Calculated properties

r2SCAN meta-GGA predicts that C8HfSi7 in #160 has an energy of formation of -0.3 eV per atom.

optB88-vdW gives a 2D sheet of SSeTa (with the lattice vectors of MoSSe) a density of states within about 0.2 eV of the Fermi level of 0.830 states/eV per atom.